Calculated properties

CCF3 adsorbed on Ir(111) precovered with 5.8 O per nm², 1.03 nm² cell / rev-vdW-DF2 (remark: this method missed its lab check on clean surfaces) / E_form (ref. CH4(g), HF(g), H2(g)) 3.23 eV / coverage-induced change in adsorption energy from the clean surface (positive if weaker) 0.48 eV
CH2 adsorbate on D0₂₃-type ZrAl3(110), Al termination / rev-vdW-DF2 (remark: this method missed its lab check) / E_form using CH4 gas and H2 gas as references 0.37 eV
Cu(cod) adsorbed on Al/Cu-terminated η2-CuAl(001) (axes b < c < a), cod: 1,5-cyclooctadiene / RPBE//rev-vdW-DF2 (remark: the same calculation in rev-vdW-DF2 missed its lab check) / formation energy referenced to solid Cu and gas-phase CH4 and H2 9.63 eV
HCO adsorbed on Mo(321) with a precoverage of 2.7 CH2CHCH2 nm⁻², 1.11 nm² cell / optB88-vdW//rev-vdW-DF2 (remark: the same calculation in rev-vdW-DF2 missed its lab check on clean surfaces) / E_form (ref. CH4(g), H2O(g), H2(g)) 0.35 eV / coverage-induced change in adsorption energy from the clean surface (positive if weaker) 0.19 eV
V_O near the a-La2O3/a-SiO2 interface, 4.9 Å into the amorphous La2O3 from interface 1, at a site bonded to 4 La, Fermi level at the VBM of amorphous La2O3, against O2 molecules / HSE06 hybrid DFT (remark: one site in one model; includes a wider rearrangement of the stack; the carrier is trapped on other atoms nearby; not converged with the cell's size; not checked against measurements) / ΔHf (q = -1) 9.89 eV
atomic H on Rh(111) pre-covered by 1,1,1,5,5,5-hexafluoropentane-2,4-dionate at 1.9 per nm², 1.57 nm² cell, hfac: hexafluoroacetylacetonate / r2SCAN+rVV10//rev-vdW-DF2 (remark: the same calculation in rev-vdW-DF2 missed its lab check on clean surfaces; the slab's lower magnetic state isn't used) / formation energy E_f with respect to gaseous H2 -0.56 eV
SiH2I on the Si-terminated IrSi(011) surface (axes b < a < c) with a precoverage of 8.3 I per nm², 1.57 nm² cell / optB88-vdW//rev-vdW-DF2 (remark: the same calculation in rev-vdW-DF2 missed its lab check on clean surfaces; the layer rearranges into a higher form than its reference, and a lower one may exist; an adsorbed state may be short-lived) / E_form (ref. SiH4(g), HI(g), H2(g)) -0.45 eV / coverage-induced change in adsorption energy from the clean surface (positive if weaker) 2.00 eV
CH3CH2CH2CH adsorbed on the Al/Cu-terminated (101) surface of θ-CuAl2 / optB88-vdW//rev-vdW-DF2 (remark: the same calculation in rev-vdW-DF2 missed its lab check) / E_form using CH4 gas and H2 gas as references 2.80 eV
AlO/RuAl(110) with mixed Al/Ru termination / optB88-vdW//rev-vdW-DF2 (remark: the same calculation in rev-vdW-DF2 missed its lab check) / formation energy referenced to solid Al and gas-phase H2O and H2 -1.76 eV
oxygen vacancy point defect in non-crystalline SnO2, mean over sites, Fermi level at the conduction band minimum, against ½O2 / HISS (remark: a learned potential made the glass; not checked against measurements) / charged-state formation energy (q = +2) 2.63 eV
an O vacancy near the interface of orthorhombic HfO2(100) on amorphous SiO2, 0.3 Å into the orthorhombic HfO2 from interface 2, at a site bonded to 2 Hf + 1 Si, Fermi level at the VBM of orthorhombic HfO2, against O2 molecules / r2SCAN meta-GGA (remark: one site in one model; the defect moves or rebonds away from this site; not converged with the cell's size; not checked against measurements) / ΔHf (q = +2) -0.20 eV
atomic H adsorbed on Ru/Si-terminated CsCl-type RuSi(110) precovered with 8.2 Cl per nm², 0.97 nm² cell / r2SCAN+rVV10//rev-vdW-DF2 (remark: the same calculation in rev-vdW-DF2 missed its lab check on clean surfaces; the surface itself rearranges; the layer rearranges into a lower form than its reference; the search may have missed a lower arrangement of the layer) / formation energy E_f with respect to gaseous H2 -0.02 eV / coverage-induced change in adsorption energy from the clean surface (positive if weaker) 0.26 eV
CH2CHCH adsorbed on the Al-terminated Ni2Al3(10-11) surface / optB88-vdW//rev-vdW-DF2 (remark: the same calculation in rev-vdW-DF2 missed its lab check) / E_form using CH4 gas and H2 gas as references 2.08 eV
oxygen interstitial close to the amorphous HfO2/amorphous InGa3Zn2O8 interface, 0.7 Å into the amorphous HfO2 from interface 1, bonded to 2 O at charge +2, bonded to 2 Hf + 2 Zn at charge -2, Fermi level at the VBM of amorphous InGa3Zn2O8, against O2 molecules / r2SCAN meta-GGA (remark: one site in one model; includes a wider rearrangement of the stack; not checked against measurements) / ΔHf (q = -1) 1.95 eV / ΔHf (q = -2) 2.73 eV
copper interstitial close to the amorphous HfO2/amorphous InGaZn4O7 interface, 1.7 Å into the amorphous InGaZn4O7 from interface 2, bonded to 4 O at charge +3, bonded to 3 O + 2 Zn at charge +1, Fermi level at the VBM of amorphous InGaZn4O7, against fcc Cu / HISS (remark: one site in one model; includes a wider rearrangement of the stack; the defect moves or rebonds away from this site; its depth differs with its charge; a hybrid's energy for a metal is a doubtful reference; not checked against measurements) / ΔHf (q = +2) -4.46 eV
extra oxygen atom in an interstitial position near the SiO2/SiC(11-20) boundary (4H polytype), 0.4 Å into the amorphous SiO2 from interface 2, bonded to 1 C + 2 Si at charge 0, bonded to 2 Si at charge -2, Fermi level at the VBM of 4H-SiC, against O2 molecules / HSE06 hybrid DFT (remark: one site in one model; its rebonding leaves an atom further out short of a bond; its depth differs with its charge; not checked against measurements) / ΔHf (q = -1) 2.54 eV
interstitial oxygen close to the interface of a-SiO2 on 1L MoS2, 0.1 Å into the monolayer MoS2 from interface 1, bonded to 1 S at charge 0, bonded to 1 S at charge -2, Fermi level at the VBM of monolayer MoS2, against O2 molecules / HISS (remark: one site in one model; not checked against measurements) / ΔHf (q = 0) -0.57 eV
O vacancy near the o-HfO2(100)/a-Al2O3 interface, 5.9 Å into the orthorhombic HfO2 from interface 1, at a site bonded to 3 Hf, Fermi level at the VBM of orthorhombic HfO2, against O2 molecules / HISS (remark: one site in one model; the defect moves or rebonds away from this site; not checked against measurements) / ΔHf (q = +2) -3.85 eV
Sn on Zn's site near the interface of amorphous Al2O3 on amorphous InGaZn4O7, 7.0 Å into the amorphous InGaZn4O7 from interface 2, at a site bonded to 4 O, Fermi level at the VBM of amorphous InGaZn4O7, against grey Sn and hcp Zn / HISS (remark: one site in one model; a hybrid's energy for a metal is a doubtful reference; not checked against measurements) / ΔHf (q = +2) -5.14 eV
Ga_As substitutional defect near the Al2O3/In0.5Ga0.5As(001) interface (cation-terminated In0.5Ga0.5As face), 7.9 Å into the In0.5Ga0.5As from interface 2, the lower cation-terminated (001) face of In0.5Ga0.5As against Al2O3, at a site bonded to 2 Ga + 2 In, Fermi level at the VBM of In0.5Ga0.5As, against α-Ga and grey As / r2SCAN meta-GGA (remark: one site in one model; not checked against measurements) / ΔHf (q = +1) 2.35 eV / ΔHf (q = 0) 2.14 eV / ΔHf (q = -1) 2.34 eV / ΔHf (q = -2) 2.90 eV
Pt(CH3)2Cp adsorbed on Pt(111) / rev-vdW-DF2 (remark: this method missed its lab check; an adsorbate's ring lies on the surface, and has nearly left its metal) / formation energy referenced to solid Pt and gas-phase CH4 and H2 5.67 eV
O-vacancy defect close to the Al2O3-on-GaAs(001) interface (GaAs termination: As), 5.9 Å into the amorphous Al2O3 from interface 1, the upper As-terminated (001) face of GaAs against Al2O3, at a site bonded to 3 Al, Fermi level at the VBM of GaAs, against O2 molecules / HISS (remark: one site in one model; not checked against measurements) / ΔHf (q = 0) 6.76 eV
O vacancy near the interface in HfO2/SiO2/Si(110), 0.1 Å into the amorphous HfO2 from interface 2, the first interface of SiO2 with HfO2, at a site bonded to 2 Hf + 1 Si, Fermi level at the VBM of Si, against O2 molecules / HSE06 hybrid DFT (remark: one site in one model; a nearby site is lower; a lower state of another sort isn't counted; a lower structure may be missing; not checked against measurements) / ΔHf (q = +2) 5.03 eV
atomic H on Ru(0001) pre-covered by 1,1,1,5,5,5-hexafluoropentane-2,4-dionate at 1.3 per nm², 1.59 nm² cell, hfac: hexafluoroacetylacetonate / rev-vdW-DF2 (remark: this method missed its lab check on clean surfaces) / formation energy E_f with respect to gaseous H2 -0.61 eV